crystal; space group; functional; enthalpy of formation [eV per atom]
GdAl4; Imma; r2SCAN; -0.35
Nb9O21(AsO4); C2, monoclinic; r2SCAN+rVV10; -2.77
Sr2CoSi2O7; P-421m; r2SCAN; -2.92
SrCu3Si2; C2/m, monoclinic; r2SCAN; -0.28
Ti4Cr2Ge5; Ibam; r2SCAN; -0.49
BeTe; P4/nmm, tetragonal; r2SCAN+rVV10; -0.32
KCr3S5; C2/m, monoclinic; r2SCAN+rVV10; -1.20
La4ZrN4; R-3m, rhombohedral; r2SCAN; -1.42